Simulation summary

crystal & case & method & remark & segregation energy from the same defect in bulk CoSi (negative if bound) [eV] \\
\hline
diffusion of the Si vacancy along the coincidence interface of B20 CoSi(001) with O-terminated α-quartz SiO2(0001) & 8:7 coincidence cell, rotation angle 0°, SiO₂ strained by 2.9% and 1.8% & PBEsol & the same calculation in r2SCAN missed its lab check; an idealized interface; the host has moments that may be an artifact; not relaxed in its magnetic state; the interface was relaxed in a higher electronic state & -1.50 \\
diffusion of the Co self-interstitial along the coincidence interface of B20 CoSi(001) with Ta-terminated WC-type TaN(0001) & 8:21 coincidence cell, rotation angle 0°, TaN strained by -0.5% and -1.5% & r2SCAN & this method missed its lab check; an idealized interface; the defect's lowest form includes an antisite, and might come apart; the host has moments that may be an artifact; not relaxed in its magnetic state; r2SCAN probably overstates its magnetism; may not be fully relaxed; the interface was relaxed in a higher electronic state & -3.11 \\